First-principles data

An ordered alloy with Os on 1 of 16 Cu sites in Cu in Fm-3m (neutral Cu15Os cell of symmetry Im-3m) was studied in DFT (r2SCAN) (remark: good to about 1 Å³), where its ΔV per Os atom vs. the undoped host equals 3.6 Å3.